First-principles data

Within MACE-MPA-0 (machine-learned potential), W2Co4NiPt (Cmmm) is found to have an energy of mixing from WCo2Pt and WCo2Ni in the P4/mmm structure of 0.050 meV/atom.